DFT results

HLE16 run on PbFe2HfO6 (Amm2) (remark: not the ground state) finished: largest local spin magnetic moment μ_spin = 3.920 Bohr magnetons
r²SCAN+rVV10 run on Sc2MnTiO6 (R3) finished: largest local spin magnetic moment μ_spin = 4.202 Bohr magnetons
hybrid DFT (HSE06) run on TlFeBr3 (001) (Pnma), 22.6 Å thick finished: largest local spin magnetic moment μ_spin = 3.684 Bohr magnetons
DFT (r2SCAN) run on triclinic CuWO4 (110), 3.4 Å thick (remark: not the ground state) finished: largest local spin magnetic moment μ_spin = 0.668 Bohr magnetons
hybrid DFT (HSE06) run on Hf2TiVO8 (Pmmm) finished: largest local spin magnetic moment μ_spin = 0.825 Bohr magnetons
r²SCAN+rVV10 run on HfNb2Cr2N5 (R3m) finished: largest local spin magnetic moment μ_spin = 2.502 Bohr magnetons
PBEsol+SOC run on Mg2CrCo3S8 (R-3m) (remark: not the ground state) finished: largest local spin magnetic moment μ_spin = 2.767 Bohr magnetons, largest single-atom μ_orb (magnitude) = 0.020 Bohr magnetons
DFT (r2SCAN) run on Cu2CoSiO5 (C2/m) finished: largest local spin magnetic moment μ_spin = 2.690 Bohr magnetons